Formula  Symmetry  System  Method  50% quantile of the κ<sub>L</sub>-weighted phonon frequency distribution for a 100 nm grain size [cm⁻¹]  90% quantile of the κ<sub>L</sub>-weighted phonon frequency distribution for a 100 nm grain size [cm⁻¹]
cubic Ag<sub>3</sub>VSe<sub>4</sub>  P-43m  absolute temperature 300 K  r2SCAN+rVV10  20  52